Crystal; Space group; Case; Functional; Remark; Result
Ga₆Al₅InAs₃Sb₉; Cm; -; PBE0; -; calculated energy gap 1.6 eV
CuCrBr4; P2/m; sheet, 1 layer; rVV10; -; WF 5.2 eV
Ti₂RuOs; Fm3̄m; -; PBEsol; -; ΔH_f -0.7 eV atom⁻¹
Si3C2Ge; C2221; -; PBEsol; -; ΔH_f 0.2 eV atom⁻¹
Ta₂Si; I4/mcm; (101) slab, 7.7 Å film; PBE; -; WF 4.1 eV
AlB₅N₆; Cm; nanosheet, 2 layers; r2SCAN+rVV10; doubtful; electron affinity 2.5 eV
ZrTi₂PtSi₄; Pm; Al-for-Si substitution (site 1 of 4), 1 in 16; optB88-vdW; -; average DOS within approximately ±0.4 eV of the Fermi level 0.591 states/eV per atom
Si3GeC2O4; C2; sheet, 2 layers; HSE06@PBE; -; calculated energy gap 3.0 eV